Simulation summary

## monoclinic HfO₂, S_O–Ti_Hf pair, charge +1, spin 1/2, on the O site with 3 Hf at a mean 2.08 Å, about C1 symmetry, nucleus: Hf with 6 O at 2.03 to 2.21 Å and 1 S at 2.87 Å, 2.87 Å from the atom with the most spin
r2SCAN on HSE06 geometries results
remark: this charge is never the stable one; the isotropic part lacks core polarization
Hf-177 isotropic HFCC: 9.54 MHz
¹⁷⁷Hf dipolar HFC A_dip (A∥ = A_iso + 2A_dip): 3.95 MHz

## HfZrO₄ [Pc], C_O–Y_Zr pair, polar orthorhombic phase, Hf and Zr in alternate (001) planes, charge 0, spin 1/2, on the O site with 2 Hf and 1 Zr at a mean 2.11 Å, about C1 symmetry, nucleus: Hf with 6 O at 2.09 to 2.38 Å and 1 C at 2.21 Å, 2.21 Å from the atom with the most spin
PBEsol on HSE06 geometries results
remark: this charge is never the stable one; the isotropic part lacks core polarization
Hf-177 isotropic HFCC: 82.4 MHz
¹⁷⁷Hf dipolar HFC A_dip (A∥ = A_iso + 2A_dip): 10.9 MHz